Computed values

We ran r²SCAN on RhCo₂Fe (space group #62) (remark: doubtful: it includes the strain energy of another functional's geometry) and found that its energy relative to the I4̄m2 phase is 52.55 meV atom⁻¹. When NiPtIr₂ (space group #63) is calculated with MS-PBEl (remark: doubtful: it includes the strain energy of another functional's geometry), the energy relative to the I4̄m2 phase is 87.41 meV atom⁻¹. When GeSb₂S₄ (space group #160) is calculated with LDA (remark: doubtful: it includes the strain energy of another functional's geometry), the energy relative to the I4̄m2 phase is -55.39 meV atom⁻¹. We ran r2SCAN+rVV10 on SnSc2Te4 (space group R-3m) (remark: doubtful: it includes the strain energy of another functional's geometry) and found that its energy relative to the I4̄m2 phase is 539.2 meV atom⁻¹.